Fe2CoSn [F-43m] | r2SCAN | net magnetic moment μ: 1.59 Bohr magnetons per atom
CsCdCo2Cl8 [P-1] | HSE06 | calculated VBM–CBM gap: 0.21 eV